DFT results

clean (111) surface of copper, surface Cu atom (bonded to 9 Cu, and to In of the adsorbate; level with the adsorbate-free surface's top heavy atom; one of 3 alike) beside the adsorbed product of the step InMe3 → InMe2* + Me*, adsorbed at a surface density of 1.14 × 10¹⁴ per cm² by PBEsol ΔSCF on r2SCAN+rVV10 geometries (remark: its lab check passed, but had no case like this; the product may have lower forms) → Cu 2p3/2 core-level binding energy relative to EF (calibrated against one experimental peak) 932.74 eV, copper 2p3/2 core-electron binding energy shift (ΔCEBE) from the same level in the substrate -0.07 eV
gas-phase ligand exchange VOCl3 + (CH3)3CNH2 → VO((CH3)3CNH)Cl2 + HCl by transition-state theory with Eckart tunneling on PBE0-D3(BJ)//ωB97X-D3(BJ) (remark: the same calculation in ωB97M-V missed its lab check on rates) → base-10 logarithm of the limiting high-pressure rate constant k∞ in cm³ molecule⁻¹ s⁻¹ at 100 °C -19.9, base-10 logarithm of the limiting high-pressure rate constant k∞ in cm³ molecule⁻¹ s⁻¹ at 200 °C -19.0, base-10 logarithm of the limiting high-pressure rate constant k∞ in cm³ molecule⁻¹ s⁻¹ at 300 °C -18.3, base-10 logarithm of the limiting high-pressure rate constant k∞ in cm³ molecule⁻¹ s⁻¹ at 400 °C -17.8
amorphous Y2O3, one N2 molecule, at one cell's bottleneck, in a ring of 4 Y and 4 O atoms, centred 1.4 Å from the nearest atom of the undisturbed glass, closest contact N to O 2.30 Å by PBE0-D3(BJ) on r2SCAN+rVV10 geometries (remark: not checked against measurements; a learned potential made the glass; bonds of the glass change; one of the path's saddles is unconfirmed, so the barrier may be too low; a lower path may be missing) → percolation barrier for permeation through the glass, measured from the free gas 3.49 eV, migration barrier from the lowest-energy site to the highest saddle point on the most favorable path through the glass 2.88 eV
amorphous Ga-Zn-O with Ga:Zn = 1:5, O atom (bonded to 1 Ga and 2 Zn; 2.92 Å from the defect) at interstitial H (charge -1; as H on metal; nearest metals Zn at 1.6 Å, Zn at 1.7 Å, Ga at 3.3 Å, Zn at 3.4 Å and Zn at 3.5 Å) by LAK on r2SCAN geometries (remark: such values missed their lab check; a learned potential made the glass; usually not the lowest form at this charge; includes a lasting rearrangement of the glass) → ¹⁷O NMR quadrupolar coupling parameter C_Q 6.14 MHz
amorphous In-Ga-Zn oxide (In:Ga:Zn = 1:1:2), O atom (bonded to 2 In and 2 Zn; to 2 In and 1 Zn without the defect; 2.56 Å from the defect) at an O vacancy holding one H (charge -1; as H on metal; the missing O was bonded to 2 In and 2 Zn; nearest metals Zn at 1.7 Å, Zn at 2.0 Å, In at 2.1 Å, In at 2.1 Å and In at 3.1 Å) by DFT-r2SCAN (remark: such values missed their lab check; a learned potential made the glass; it may ionize in a larger cell; metals trap two of the electrons, and in HSE06 such forms are almost never as stable as charge +1) → ¹⁷O NMR quadrupolar coupling parameter C_Q -1.82 MHz, quadrupolar asymmetry parameter ηQ 0.59
rutile SnO2, complex formed by a tantalum dopant on a tin site and a gallium dopant on a tin site, charge +1, spin 1/2, about Cs symmetry, nucleus: Sn with 6 O at 2.05 to 2.09 Å, 4.86 Å from the atom with the most spin, mean of 2 alike by r2SCAN on HSE06 geometries → net unpaired spin inside the atomic Voronoi polyhedron 0.000 electrons
reconstructed bare monoclinic HfO2(001) with O then replaced by 2 F at 0.9 per nm², recoil ejection of HfF from the surface, whole-group outward normal kick of HfF (shared ligands counted), surface bonds 5 Hf-O + 1 F-Hf, Hf depth 1.20 Å below the highest atom, 1.06 nm² cell at 0 K by r2SCAN molecular dynamics (remark: not checked against measurements) → estimated residual outward kinetic energy of HfFO2 after escape, for a recoil energy of 18.98 eV 0.52 eV, estimated residual outward kinetic energy of HfFO2 after escape, for a recoil energy of 31.64 eV 13.44 eV
outward O diffusion at Pt(111), least tightly bound of 2 adsorbed O per cell (4.2 per nm²), returning to its most stable surface site from its most stable site up to 2.15 Å below, with the others kept on the surface by rev-vdW-DF2 (remark: not checked against measurements) → overall electronic energy barrier (w/o ZPVE) 0.15 eV, zero-point energy (ZPE) contribution to the activation barrier -0.02 eV, preexponential factor A at 300 °C 7.2e+12 s⁻¹
AlP (F-43m) with Te replacing 3.12% of the P atoms (7.6×10²⁰ cm⁻³), neutral dopants on a regular lattice, r2SCAN cell of the dopant-free crystal, SOC off by HSE06 on r2SCAN geometries (remark: this method missed its lab check; the Fermi level is uncertain) → Fermi energy measured from the top of the valence band 2.572 eV
In-Ga-Zn oxide (amorphous, 3:1:1 metal atomic ratio), O atom (bonded to 3 In and 1 Zn; 3.06 Å from the defect) at an O vacancy holding two H (charge 0; as two H on metals; the missing O was bonded to 2 In and 1 Ga; nearest metals In at 1.8 Å, Ga at 2.0 Å, In at 2.9 Å, Zn at 3.1 Å and In at 3.3 Å) by HSE06 on r2SCAN geometries (remark: such values missed their lab check; a learned potential made the glass; includes a lasting rearrangement of the glass) → ¹⁷O NMR quadrupolar coupling parameter C_Q 2.68 MHz
reaction 2 Ni(CH2CHCH2)2(g) + 3 Al(CH3)3(g) → Ni2Al3(s) + 4 CH3CHCH2(g) + 13/4 C2H4(g) + 5/2 CH4(g) by optB88-vdW//rev-vdW-DF2 (remark: this method missed its lab check, putting depositions too far uphill) → ΔE_elec of reaction -4.50 eV, reaction free energy at 200 °C with each gas at 1 bar -6.87 eV, reaction free energy at 300 °C with each gas at 1 bar -7.38 eV, reaction free energy at 400 °C with each gas at 1 bar -7.87 eV
amorphous Ga-Zn oxide (Ga:Zn = 5:1), O atom (bonded to 2 Ga and 1 Zn at 1.82 to 1.99 Å), defect-free, quenched sample 6 by LAK on r2SCAN geometries (remark: such values missed their lab check; a learned potential made the glass) → ¹⁷O NMR quadrupolar coupling parameter C_Q 5.89 MHz
ligand redistribution GeH2Cl2(g) + BH3(g) → GeH3Cl(g) + BH2Cl(g) by r2SCAN-D4//ωB97X-D3(BJ) (remark: not checked against measurements) → 298 K activation enthalpy for the singlet channel measured from the separated-reactant asymptote 17.7 kJ/mol
4H-SiC, calcium dopant on a silicon site, 4H polytype, charge 0, spin 1, on the quasi-cubic site of Si, about Cs symmetry, nucleus: Si with 4 C at 1.87 to 1.89 Å, 4.49 Å from the atom with the most spin, mean of 2 alike by PBEsol on HSE06 geometries → net unpaired spin inside the atomic Voronoi polyhedron 0.009 electrons
beta-Ga2O3, complex formed by a gallium interstitial and an indium dopant on a gallium site, minimum-energy configuration at every charge state by DFT-HSE06 (remark: not checked against measurements) → algebraically smallest eigenvalue of Pij, the elastic dipole tensor, in the +1 charge state with EF at the valence-band edge (positive if the crystal expands) 29.2 eV, median eigenvalue of Pij for q = +1 and EF = Ev (positive = lattice expansion) 32.3 eV, highest principal component of the elastic dipole tensor, P_max (charge state +1, Fermi level at the valence band maximum, positive for expansion of the host) 38.4 eV
substitutional Cl on the Cu site at the metastable variant of the Σ5 (310)[001] symmetric tilt grain boundary in θ-CuAl2, one solute per 0.91 nm² of boundary area by RPBE (remark: not checked against measurements; a lower structure may exist; may depend strongly on the coverage; the solute relaxes over 1 Å off that site) → segregation energy from its most stable form, off the lattice sites beside an empty Cu site, in bulk CuAl2 (negative if bound) (most stable site) -1.66 eV